LAK gives Ni₂KSe₂ [I4/mmm] ((001) plane strained biaxially by +0.8%) a DOS near EF (about ±0.2 eV) of 1.044 states/eV per atom.